{"compound": "tetragonal ordered Sr0.5Ca0.5Mg15O16", "space_group": "#123", "method": "DFT-r2SCAN", "mean Bader charge (Sr) [e]": 1.46, "mean Bader charge (Ca) [e]": 1.47, "mean Bader charge (Mg) [e]": 1.74, "mean Bader charge (O) [e]": -1.73}
{"compound": "CePd3As2", "space_group": "C2/m", "method": "DFT-r2SCAN", "mean Bader charge (Ce) [e]": 1.63, "mean Bader charge (Pd) [e]": -0.28, "mean Bader charge (As) [e]": -0.39}
{"compound": "C10H8N4O14SYb2", "space_group": "C2/c", "method": "r2SCAN+rVV10", "mean Bader charge (Yb) [e]": 2.28, "mean Bader charge (C) [e]": 1.11, "mean Bader charge (O) [e]": -1.32, "mean Bader charge (N) [e]": -1.32, "mean Bader charge (H) [e]": 0.49, "mean Bader charge (S) [e]": 4.06}
{"compound": "Sr3As2", "space_group": "Pnma", "method": "r2SCAN+rVV10", "mean Bader charge (Sr) [e]": 1.37, "mean Bader charge (As) [e]": -2.05}
{"compound": "tetragonal GaNiCu2S4", "space_group": "#121", "method": "DFT-r2SCAN", "mean Bader charge (Cu) [e]": 0.61, "mean Bader charge (Ni) [e]": 0.76, "mean Bader charge (Ga) [e]": 1.28, "mean Bader charge (S) [e]": -0.81}
{"compound": "orthorhombic Mo2LaB6", "space_group": "#71", "method": "DFT-r2SCAN", "mean Bader charge (La) [e]": 1.50, "mean Bader charge (Mo) [e]": 0.91, "mean Bader charge (B) [e]": -0.55}
{"compound": "Na4CdU3N8", "space_group": "R-3m", "method": "DFT-r2SCAN", "mean Bader charge (Na) [e]": 0.85, "mean Bader charge (Cd) [e]": 1.06, "mean Bader charge (U) [e]": 2.48, "mean Bader charge (N) [e]": -1.48}
{"compound": "orthorhombic Ru2Lu3Ge3", "space_group": "#63", "method": "DFT-r2SCAN", "mean Bader charge (Lu) [e]": 1.60, "mean Bader charge (Ru) [e]": -1.07, "mean Bader charge (Ge) [e]": -0.88}
{"compound": "hexagonal Al3RuNb2", "space_group": "#194", "method": "DFT-r2SCAN", "mean Bader charge (Nb) [e]": 0.60, "mean Bader charge (Ru) [e]": -3.81, "mean Bader charge (Al) [e]": 0.87}
{"compound": "Zr3Ti2Au3", "space_group": "P63/mcm", "method": "DFT-r2SCAN", "mean Bader charge (Zr) [e]": 1.34, "mean Bader charge (Ti) [e]": 1.16, "mean Bader charge (Au) [e]": -2.12}
{"compound": "tetragonal PdYBC", "space_group": "#129", "method": "DFT-r2SCAN", "mean Bader charge (Y) [e]": 1.92, "mean Bader charge (Pd) [e]": -0.40, "mean Bader charge (B) [e]": 0.82, "mean Bader charge (C) [e]": -2.34}
{"compound": "orthorhombic GaRh2Sr3", "space_group": "#62", "method": "DFT-r2SCAN", "mean Bader charge (Sr) [e]": 1.23, "mean Bader charge (Rh) [e]": -1.75, "mean Bader charge (Ga) [e]": -0.21}
{"compound": "triclinic C8H22MnSi2", "space_group": "#2", "method": "r2SCAN+rVV10", "mean Bader charge (Mn) [e]": 1.19, "mean Bader charge (Si) [e]": 2.92, "mean Bader charge (C) [e]": -0.90, "mean Bader charge (H) [e]": 0.01}
{"compound": "rhombohedral Pt2PdSc4", "space_group": "#166", "method": "DFT-r2SCAN", "mean Bader charge (Sc) [e]": 1.60, "mean Bader charge (Pd) [e]": -1.30, "mean Bader charge (Pt) [e]": -2.54}
{"compound": "tetragonal Zn3CrHf4", "space_group": "#123", "method": "DFT-r2SCAN", "mean Bader charge (Hf) [e]": 1.04, "mean Bader charge (Cr) [e]": -0.91, "mean Bader charge (Zn) [e]": -1.09}
{"compound": "hexagonal Ni2Ag3O4", "space_group": "#194", "method": "DFT-r2SCAN", "mean Bader charge (Ag) [e]": 0.40, "mean Bader charge (Ni) [e]": 1.42, "mean Bader charge (O) [e]": -1.01}
{"compound": "tetragonal TiRb3F7", "space_group": "#127", "method": "DFT-r2SCAN", "mean Bader charge (Rb) [e]": 0.92, "mean Bader charge (Ti) [e]": 2.53, "mean Bader charge (F) [e]": -0.75}
{"compound": "orthorhombic bromine pentafluoride (BrF5)", "space_group": "#36", "method": "r2SCAN+rVV10", "mean Bader charge (Br) [e]": 2.56, "mean Bader charge (F) [e]": -0.51}
{"compound": "Mg3NiRh2In3", "space_group": "P-62m", "method": "DFT-r2SCAN", "mean Bader charge (Mg) [e]": 1.58, "mean Bader charge (Ni) [e]": -0.81, "mean Bader charge (Rh) [e]": -1.72, "mean Bader charge (In) [e]": -0.16}
{"compound": "orthorhombic PdCoAgO4", "space_group": "#74", "method": "r2SCAN+U", "mean Bader charge (Ag) [e]": 0.77, "mean Bader charge (Co) [e]": 1.50, "mean Bader charge (Pd) [e]": 1.39, "mean Bader charge (O) [e]": -0.92}
{"compound": "trigonal Ga2Zn2ScSr", "space_group": "#164", "method": "DFT-r2SCAN", "mean Bader charge (Sr) [e]": 1.36, "mean Bader charge (Sc) [e]": 1.48, "mean Bader charge (Zn) [e]": -0.54, "mean Bader charge (Ga) [e]": -0.88}
{"compound": "orthorhombic Ca2NaCl5", "space_group": "#63", "method": "r2SCAN+rVV10", "mean Bader charge (Na) [e]": 0.89, "mean Bader charge (Ca) [e]": 1.60, "mean Bader charge (Cl) [e]": -0.82}
{"compound": "monoclinic RhTl2K3O6", "space_group": "#12", "method": "DFT-r2SCAN", "mean Bader charge (K) [e]": 0.82, "mean Bader charge (Tl) [e]": 1.38, "mean Bader charge (Rh) [e]": 1.41, "mean Bader charge (O) [e]": -1.11}
{"compound": "tetragonal Ga2TeS2", "space_group": "#109", "method": "r2SCAN+rVV10", "mean Bader charge (Ga) [e]": 1.09, "mean Bader charge (Te) [e]": -0.44, "mean Bader charge (S) [e]": -0.88}